{"compound": "antiferrodistortive STO", "system": "Zn(Ti) center, spin magnetic moments of 1 and 0 μB in charge states -1 and -2, respectively", "method": "HISS", "remark": "one charge is never the lowest (negative U); depends on the cell's size; may include a distortion of the host itself; from an extrapolated curve; such values missed their lab check", "lattice relaxation energy in charge state -1, starting from the relaxed structure of charge state -2 [eV]": 1.34, "mean number of phonons emitted (Huang–Rhys factor) on relaxing in charge state -1 from the charge -2 geometry": 42}
{"compound": "hexagonal La2O3", "space_group": "P-3m1", "system": "Sn on La's site, net spin 1 μB at charge 0 and 0 μB at charge -1", "method": "HISS", "remark": "one charge is never the lowest (negative U); such values missed their lab check", "lattice relaxation energy in charge state 0, starting from the relaxed structure of charge state -1 [eV]": 1.40, "mean number of phonons emitted (Huang–Rhys factor) on relaxing in charge state 0 from the charge -1 geometry": 35, "effective phonon frequency ħΩ for charge state 0 in the 0/-1 configuration coordinate diagram [meV]": 36, "lattice relaxation energy in charge state -1, starting from the relaxed structure of charge state 0 [eV]": 1.40, "mean number of phonons emitted (Huang–Rhys factor) on relaxing in charge state -1 from the charge 0 geometry": 40, "effective phonon frequency ħΩ for charge state -1 in the 0/-1 configuration coordinate diagram [meV]": 31}
{"compound": "monoclinic hafnia", "system": "V(O)-H(i) pair, O site, CN = 3 (Hf), d_avg = 2.08 Å, M = 0 μB (q = +1), 1 μB (q = 0)", "method": "HISS", "remark": "one charge is never the lowest (negative U); from an extrapolated curve; such values missed their lab check", "lattice relaxation energy in charge state 0, starting from the relaxed structure of charge state +1 [eV]": 0.87, "mean number of phonons emitted (Huang–Rhys factor) on relaxing in charge state 0 from the charge +1 geometry": 22}
{"compound": "BN", "space_group": "F-43m", "system": "Si on B's site, net spin 0 μB at charge +1 and 1 μB at charge 0", "method": "HISS", "remark": "one charge is never the lowest (negative U); from an extrapolated curve; such values missed their lab check", "lattice relaxation energy in charge state 0, starting from the relaxed structure of charge state +1 [eV]": 0.69, "mean number of phonons emitted (Huang–Rhys factor) on relaxing in charge state 0 from the charge +1 geometry": 11}